First-principles data

Y-substituted polar orthorhombic ZrO₂ with Y on 6.25% of cation sites, having compensating vacancies on 1.56% and uncompensated vacancies on 1.56% of its O sites, stress-free, one quasi-random Zr30Y2O62 cell, uniform polarization reversal with oxygen crossing the cation planes, through Pbcm by HSE06 on r2SCAN+rVV10 geometries -> calculated band gap (at the transition state) 1.6 eV
zb-Al₀.₆₇Sc₀.₃₃N:Ge with Ge on 12.5% of cation sites and compensating cation vacancies on 4.17%, stress-free, one quasi-random Al24Sc16Ge6N48 cell by HSE06 on r2SCAN+rVV10 geometries (remark: this method missed its lab check) -> calculated band gap (counting any defect levels) 3.0 eV
HfO₂:La,F (Pbcn, La cation fraction 12.5%, F anion fraction 6.25%), stress-free, one quasi-random Hf28La4O60F4 cell by HSE06 on r2SCAN+rVV10 geometries (remark: not checked against measurements) -> calculated band gap (counting any defect levels) 6.4 eV
4-layer stack of BN in Ab Ca Ac Ca stacking, sites lettered from the bottom, anions in capitals by HSE06 on r2SCAN+rVV10 geometries (remark: not checked against measurements) -> calculated band gap 5.6 eV
Sr-doped tetragonal (P42/nmc) Hf₀.₅Zr₀.₅O₂ with Sr on 3.12% of cation sites and compensating vacancies on 1.56% of O sites, clamped to the polar phase's (111) plane at +3% biaxial strain, in its own lowest orientation, one quasi-random Zr16Hf15SrO63 cell by HSE06 on r2SCAN+rVV10 geometries (remark: not checked against measurements; the tetragonal cell is distorted, and is tetragonal only on average) -> calculated band gap (counting any defect levels) 5.5 eV
Ba-doped tetragonal (P42/nmc) ZrO₂ with Ba on 3.12% of cation sites and compensating vacancies on 1.56% of O sites, clamped to the polar phase's (111) plane at +2% biaxial strain, in its own lowest orientation, one quasi-random Zr31BaO63 cell by GGA-PBEsol (remark: not checked against measurements; the tetragonal cell is distorted, and is tetragonal only on average) -> calculated band gap (counting any defect levels) 3.5 eV
In-doped monoclinic Hf₀.₅Zr₀.₅O₂ (P21/c) with In on 18.8% of cation sites and charge-compensating vacancies on 4.69% of O sites, stress-free, one quasi-random Hf13Zr13In6O61 cell by HSE (remark: not checked against measurements) -> calculated band gap (counting any defect levels) 5.1 eV
rock-salt Al₀.₆₇Sc₀.₃₃N doped with 12.5 at.% Gd (cation basis), stress-free, one quasi-random Al26Sc16Gd6N48 cell by HSE06 on r2SCAN+rVV10 geometries (remark: this method missed its lab check; 4f levels left out) -> calculated band gap (counting any defect levels) 1.9 eV
rs-GaN with 4.17 cation% Zn and 2.08 cation% Nb, stress-free, one quasi-random Ga45Zn2NbN48 cell by r²SCAN (remark: the same calculation in HSE06 missed its lab check) -> calculated band gap (counting any defect levels) 0.9 eV
(Al, Ga)-codoped ZrO₂ in the antipolar Pbca structure (3.12% and 3.12% cation substitution, respectively, with compensating vacancies at 1.56% of O sites), stress-free, one quasi-random Zr30AlGaO63 cell by DFT-LDA (remark: not checked against measurements) -> calculated band gap (counting any defect levels) 3.6 eV
O-deficient orthorhombic Pca2_1 Hf₀.₂₅Zr₀.₇₅O₂ with uncompensated vacancies on 6.25% of the O sites, stress-free, one quasi-random Zr24Hf8O60 cell by HSE06 on r2SCAN+rVV10 geometries (remark: not checked against measurements) -> calculated band gap (counting any defect levels) 1.6 eV
AlN:In (8.33 cat%), layered hexagonal structure with the layers fixed flat, clamped to the wurtzite phase's (0001) plane at -1% biaxial strain, one quasi-random Al44In4N48 cell by GGA-PBEsol (remark: the same calculation in HSE06 missed its lab check) -> calculated band gap (counting any defect levels) 2.9 eV